Calculations on a Si dangling bond (backed by three O) near the interface of SiO2 on Si(001) (model 4) (3.8 Å into the amorphous SiO2 from interface 1, total charge 0, reaction: Si• + H2 → Si-H + H) with HSE06 + transition-state theory with a kT/h prefactor (remark: one path at one site in one model; this method missed its lab check) yield a log10(k_f/s⁻¹) with zero-point energy correction at 125 °C of 9.3 and a log10(k_f/s⁻¹) with zero-point energy correction at 400 °C of 11.0.
With RPBE + transition-state theory with a kT/h prefactor, we obtain for a near-interface Ga dangling bond with three N back-bonds at SiO2 on both polar faces of GaN (0.7 Å into the GaN from interface 1, the Ga face, (0001), of GaN against SiO2, total charge 0, reaction: Ga-H + H2O → Ga-OH + H2) (remark: one path at one site in one model; an end point may not be fully relaxed; more than one step, with one saddle converged; not checked against measurements) a log10(k_f/s⁻¹) with zero-point energy correction at 125 °C of -20.5 and a log10(k_f/s⁻¹) with zero-point energy correction at 400 °C of -6.6.
Calculations on a C dangling bond (backed by three Si) near the interface of SiO2 on the polar faces of 4H-SiC (0.8 Å into the 4H-SiC from interface 2, the C face, (000-1), of 4H-SiC against SiO2, total charge 0, reaction: C• + H2 → C-H + H) with HISS + transition-state theory with a kT/h prefactor (remark: one path at one site in one model; the same calculation in HSE06 missed its lab check) yield a log10(k_f/s⁻¹) with zero-point energy correction at 125 °C of 4.3, a log10(k_f/s⁻¹) with zero-point energy correction at 400 °C of 8.0, a log10 k_r (s⁻¹, ZPE-corrected, T = 125 °C) of 5.1 and a log10 k_r (s⁻¹, ZPE-corrected, T = 400 °C) of 8.6.
Calculations on near-interface oxygen vacancy in a-HfO2/a-In3GaZn2O8 (6.3 Å into the amorphous In3GaZn2O8 from interface 2, total charge +2, reaction: H in the O vacancy + H on a nearby anion → the vacancy + H2) with HISS + transition-state theory with a kT/h prefactor (remark: one path at one site in one model; an end point may not be fully relaxed; not checked against measurements) yield a log10(k_f/s⁻¹) with zero-point energy correction at 125 °C of -4.2 and a log10(k_f/s⁻¹) with zero-point energy correction at 400 °C of 3.0.
Calculations on a dangling bond on a Si atom back-bonded to three Si, near the interface between SiO2 and Si-strained Si0.75Ge0.25(001) (0.8 Å into the Si0.75Ge0.25 from interface 2, total charge 0, reaction: Si-F + H2O → Si-OH + HF) with HISS + transition-state theory with a kT/h prefactor (remark: one path at one site in one model; may include a change elsewhere in the stack; not checked against measurements) yield a log10(k_f/s⁻¹) with zero-point energy correction at 125 °C of 4.2, a log10(k_f/s⁻¹) with zero-point energy correction at 400 °C of 8.0, a log10 k_r (s⁻¹, ZPE-corrected, T = 125 °C) of 7.5 and a log10 k_r (s⁻¹, ZPE-corrected, T = 400 °C) of 9.9.
Calculations on an O vacancy near the interface of amorphous HfO2 on amorphous InGaZnO4 (0.1 Å into the amorphous InGaZnO4 from interface 2, total charge +2, reaction: H in the O vacancy + H on a nearby anion → the vacancy + H2) with HSE06 + transition-state theory with a kT/h prefactor (remark: one path at one site in one model; the reactants have a lower arrangement; not checked against measurements) yield a log10(k_f/s⁻¹) with zero-point energy correction at 125 °C of 4.7 and a log10(k_f/s⁻¹) with zero-point energy correction at 400 °C of 8.3.
With HISS + transition-state theory with a kT/h prefactor, we obtain for near-interface oxygen vacancy in a-Al2O3/a-In3GaZn2O8 (1.3 Å into the amorphous In3GaZn2O8 from interface 1, total charge 0, reaction: the O vacancy + H2 → 2 H on its cations) (remark: one path at one site in one model; an end point may not be fully relaxed; not checked against measurements) a log10(k_f/s⁻¹) with zero-point energy correction at 125 °C of 4.9, a log10(k_f/s⁻¹) with zero-point energy correction at 400 °C of 8.4, a log10 k_r (s⁻¹, ZPE-corrected, T = 125 °C) of -7.6 and a log10 k_r (s⁻¹, ZPE-corrected, T = 400 °C) of 1.0.
Calculations on a regular Si-O bond near the interface of HfO2/SiO2 on Si(001) (1.7 Å into the amorphous SiO2 from interface 1, the upper (001) face of Si against SiO2, total charge 0, reaction: among the atoms of Si-O + H2, a step that breaks Hf-H and H-H and forms O-H and Si-H) with HISS + transition-state theory with a kT/h prefactor (remark: one path at one site in one model; a more direct path may be much lower; not checked against measurements) yield a log10(k_f/s⁻¹) with zero-point energy correction at 125 °C of -26.6, a log10(k_f/s⁻¹) with zero-point energy correction at 400 °C of -10.3, a log10 k_r (s⁻¹, ZPE-corrected, T = 125 °C) of 0.9 and a log10 k_r (s⁻¹, ZPE-corrected, T = 400 °C) of 6.0.
Calculations on a silicon dangling bond back-bonded to one silicon and two germanium atoms near the interface of HfO2/SiO2 on Si0.75Ge0.25(001) biaxially strained to match silicon (0.6 Å into the Si0.75Ge0.25 from interface 4, the lower (001) face of Si0.75Ge0.25 against SiO2, total charge 0, reaction: Si• + HCl → Si-Cl + H) with HSE06 + transition-state theory with a kT/h prefactor (remark: one path at one site in one model; a route with other bond changes is lower; the released atom ends up bonded, not free; not checked against measurements) yield a log10(k_f/s⁻¹) with zero-point energy correction at 125 °C of 7.9, a log10(k_f/s⁻¹) with zero-point energy correction at 400 °C of 10.2, a log10 k_r (s⁻¹, ZPE-corrected, T = 125 °C) of 3.1 and a log10 k_r (s⁻¹, ZPE-corrected, T = 400 °C) of 7.4.
Calculations on a regular Hf-O bond near the interface of amorphous HfO2 on amorphous SiO2 (2.1 Å into the amorphous HfO2 from interface 1, total charge 0, reaction: Hf-O + HF → Hf-F + H-O) with RPBE + transition-state theory with a kT/h prefactor (remark: one path at one site in one model; not checked against measurements) yield a log10(k_f/s⁻¹) with zero-point energy correction at 125 °C of -2.9 and a log10(k_f/s⁻¹) with zero-point energy correction at 400 °C of 3.8.
Calculations on near-interface oxygen vacancy in a-Al2O3/a-SiO2 (0.6 Å into the amorphous Al2O3 from interface 1, total charge +2, reaction: H in the O vacancy + H on a nearby anion → the vacancy + H2) with r²SCAN + transition-state theory with a kT/h prefactor (remark: one path at one site in one model; the H2 is bound to the site; not checked against measurements) yield a log10(k_f/s⁻¹) with zero-point energy correction at 125 °C of 3.0 and a log10(k_f/s⁻¹) with zero-point energy correction at 400 °C of 7.3.
Calculations on a Si dangling bond (backed by three Si, a centre of the Pb family) near the interface of Si2N2O on Si(001) (0.8 Å into the Si from interface 1, total charge 0, reaction: Si-H + HF → Si-F + H2) with r²SCAN+rVV10 + transition-state theory with a kT/h prefactor (remark: one path at one site in one model; an end point may not be fully relaxed; not checked against measurements) yield a log10(k_f/s⁻¹) with zero-point energy correction at 125 °C of 10.2, a log10(k_f/s⁻¹) with zero-point energy correction at 400 °C of 11.5, a log10 k_r (s⁻¹, ZPE-corrected, T = 125 °C) of -2.7 and a log10 k_r (s⁻¹, ZPE-corrected, T = 400 °C) of 3.9.
Calculations on near-interface oxygen vacancy in a-ZrO2/a-Al2O3 (1.9 Å into the amorphous Al2O3 from interface 1, total charge +1, reaction: H in the O vacancy → the vacancy + H on a nearby anion) with HSE06 + transition-state theory with a kT/h prefactor (remark: one path at one site in one model; the reactants have a lower arrangement; not checked against measurements) yield a log10(k_f/s⁻¹) with zero-point energy correction at 125 °C of -13.3 and a log10(k_f/s⁻¹) with zero-point energy correction at 400 °C of -2.4.
With RPBE + transition-state theory with a kT/h prefactor, we obtain for intact In–O bond near the amorphous Al2O3/amorphous InGaZn4O7 interface (2.0 Å into the amorphous InGaZn4O7 from interface 2, total charge 0, reaction: In-O + H2 → In-H + H-O) (remark: one path at one site in one model; not checked against measurements) a log10(k_f/s⁻¹) with zero-point energy correction at 125 °C of 1.0, a log10(k_f/s⁻¹) with zero-point energy correction at 400 °C of 6.1, a log10 k_r (s⁻¹, ZPE-corrected, T = 125 °C) of 9.3 and a log10 k_r (s⁻¹, ZPE-corrected, T = 400 °C) of 11.0.
With HSE06 + transition-state theory with a kT/h prefactor, we obtain for near-interface oxygen vacancy in a-Al2O3/a-InGaZnO4 (6.6 Å into the amorphous InGaZnO4 from interface 2, total charge +2, reaction: H in the O vacancy + H on a nearby anion → the vacancy + H2) (remark: one path at one site in one model; the reactants have a lower arrangement; not checked against measurements) a log10(k_f/s⁻¹) with zero-point energy correction at 125 °C of 10.3 and a log10(k_f/s⁻¹) with zero-point energy correction at 400 °C of 11.6.
With HISS + transition-state theory with a kT/h prefactor, we obtain for O-vacancy defect near the interface of an amorphous SiO2 film on amorphous InGaZnO4 (model #2) (5.4 Å into the amorphous SiO2 from interface 1, total charge +1, reaction: Si-H-Si → Si-Si + H on a nearby anion) (remark: one path at one site in one model; not checked against measurements) a log10(k_f/s⁻¹) with zero-point energy correction at 125 °C of -15.9 and a log10(k_f/s⁻¹) with zero-point energy correction at 400 °C of -3.9.
Calculations on an O vacancy near the interface of Si4O5N2 on Si(001) (4.7 Å into the amorphous Si4O5N2 from interface 1, total charge 0, reaction: among the atoms of Si-Si + H2O, a step that breaks O-H and forms Si-H) with RPBE + transition-state theory with a kT/h prefactor (remark: one path at one site in one model; a more direct path may be much lower; may include a change elsewhere in the stack; not checked against measurements) yield a log10(k_f/s⁻¹) with zero-point energy correction at 125 °C of 9.4, a log10(k_f/s⁻¹) with zero-point energy correction at 400 °C of 11.1, a log10 k_r (s⁻¹, ZPE-corrected, T = 125 °C) of -26.5 and a log10 k_r (s⁻¹, ZPE-corrected, T = 400 °C) of -10.2.
With HSE06 + transition-state theory with a kT/h prefactor, we obtain for a missing O atom near the interface of noncrystalline Al2O3 with the β-Ga2O3(-201) surface (0.7 Å into the amorphous Al2O3 from interface 2, total charge 0, reaction: the O vacancy + H2 → 2 H on its cations) (remark: one path at one site in one model; not checked against measurements) a log10(k_f/s⁻¹) with zero-point energy correction at 125 °C of 10.6, a log10(k_f/s⁻¹) with zero-point energy correction at 400 °C of 11.7, a log10 k_r (s⁻¹, ZPE-corrected, T = 125 °C) of -9.6 and a log10 k_r (s⁻¹, ZPE-corrected, T = 400 °C) of -0.2.
With HISS + transition-state theory with a kT/h prefactor, we obtain for a normal near-interfacial Ge-Ge bond in a nitrided-GeO2-on-Ge structure ((001) orientation) (1.1 Å into the Ge from interface 2, total charge 0, reaction: among the atoms of Ge-Ge + HF, a step that breaks Ge-Ge and F-H and forms Ge-H, Ge-H and Ge-F) (remark: one path at one site in one model; a more direct path may be much lower; not checked against measurements) a log10(k_f/s⁻¹) with zero-point energy correction at 125 °C of -11.3, a log10(k_f/s⁻¹) with zero-point energy correction at 400 °C of -1.2, a log10 k_r (s⁻¹, ZPE-corrected, T = 125 °C) of -2.4 and a log10 k_r (s⁻¹, ZPE-corrected, T = 400 °C) of 4.1.
With r²SCAN + transition-state theory with a kT/h prefactor, we obtain for near-interface oxygen vacancy in a-HfO2/a-InGaZn4O7 (1.8 Å into the amorphous HfO2 from interface 2, total charge +2, reaction: H in the O vacancy + H on a nearby anion → the vacancy + H2) (remark: one path at one site in one model; not checked against measurements) a log10(k_f/s⁻¹) with zero-point energy correction at 125 °C of 1.8 and a log10(k_f/s⁻¹) with zero-point energy correction at 400 °C of 6.6.
With r²SCAN + transition-state theory with a kT/h prefactor, we obtain for near-interface oxygen vacancy in a-HfO2/a-InGa3Zn2O8 (1.4 Å into the amorphous InGa3Zn2O8 from interface 1, total charge +1, reaction: H in the O vacancy → the vacancy + H on a nearby anion) (remark: one path at one site in one model; not checked against measurements) a log10(k_f/s⁻¹) with zero-point energy correction at 125 °C of 4.2, a log10(k_f/s⁻¹) with zero-point energy correction at 400 °C of 8.0, a log10 k_r (s⁻¹, ZPE-corrected, T = 125 °C) of -1.5 and a log10 k_r (s⁻¹, ZPE-corrected, T = 400 °C) of 4.6.
With r²SCAN + transition-state theory with a kT/h prefactor, we obtain for near-interface oxygen vacancy in a-La2O3/a-SiO2 (0.5 Å into the amorphous La2O3 from interface 1, total charge +1, reaction: H in the O vacancy → the vacancy + H on a nearby anion) (remark: one path at one site in one model; not checked against measurements) a log10(k_f/s⁻¹) with zero-point energy correction at 125 °C of -1.8, a log10(k_f/s⁻¹) with zero-point energy correction at 400 °C of 4.4, a log10 k_r (s⁻¹, ZPE-corrected, T = 125 °C) of 6.4 and a log10 k_r (s⁻¹, ZPE-corrected, T = 400 °C) of 9.3.
Calculations on a missing O atom near the interface of noncrystalline SiO2 with the β-Ga2O3(-201) surface (1.0 Å into the β-Ga2O3 from interface 1, total charge +1, reaction: H in the O vacancy → the vacancy + H on a nearby anion) with r²SCAN + transition-state theory with a kT/h prefactor (remark: one path at one site in one model; not checked against measurements) yield a log10(k_f/s⁻¹) with zero-point energy correction at 125 °C of -7.8, a log10(k_f/s⁻¹) with zero-point energy correction at 400 °C of 0.9, a log10 k_r (s⁻¹, ZPE-corrected, T = 125 °C) of -15.5 and a log10 k_r (s⁻¹, ZPE-corrected, T = 400 °C) of -3.6.
With r²SCAN + transition-state theory with a kT/h prefactor, we obtain for near-interface oxygen vacancy in a-HfO2/a-In2O3 (6.5 Å into the amorphous In2O3 from interface 1, total charge +1, reaction: H in the O vacancy → the vacancy + H on a nearby anion) (remark: one path at one site in one model; not checked against measurements) a log10(k_f/s⁻¹) with zero-point energy correction at 125 °C of -8.0, a log10(k_f/s⁻¹) with zero-point energy correction at 400 °C of 0.8, a log10 k_r (s⁻¹, ZPE-corrected, T = 125 °C) of -1.2 and a log10 k_r (s⁻¹, ZPE-corrected, T = 400 °C) of 4.8.
With r²SCAN + transition-state theory with a kT/h prefactor, we obtain for oxygen vacancy near the HfO2/Si(001) interface (1.1 Å into the amorphous HfO2 from interface 1, the upper (001) face of Si against HfO2, total charge +1, reaction: H in the O vacancy → the vacancy + H on a nearby anion) (remark: one path at one site in one model; not checked against measurements) a log10(k_f/s⁻¹) with zero-point energy correction at 125 °C of -5.4 and a log10(k_f/s⁻¹) with zero-point energy correction at 400 °C of 2.3.
Calculations on an O vacancy near the interface of amorphous Al2O3 on amorphous InGa3Zn2O8 (6.7 Å into the amorphous InGa3Zn2O8 from interface 2, total charge +2, reaction: H in the O vacancy + H on a nearby anion → the vacancy + H2) with HSE06 + transition-state theory with a kT/h prefactor (remark: one path at one site in one model; the reactants have a lower arrangement; not checked against measurements) yield a log10(k_f/s⁻¹) with zero-point energy correction at 125 °C of -1.1 and a log10(k_f/s⁻¹) with zero-point energy correction at 400 °C of 4.8.